First-principles data

We ran r²SCAN+rVV10 on ZrBaTeO6 in No. 149 and found that its bulk modulus K is 92 GPa. When Ir3Mo(0001) in No. 194 is calculated with RPBE, the DFT (RPBE) adsorption energy for O* is -0.24 eV, the DFT (RPBE) adsorption energy for N* is -0.36 eV and the DFT-RPBE ΔΔE_ads(N − O) is -0.117 eV. When CoFe4Si(103) in No. 123 is calculated with DFT (r2SCAN), the electron work function is 4.75 eV. When HZO(111) in No. 4 is calculated with DFT (r2SCAN) (remark: may be polar), the surface energy is 1.59 J/m^2.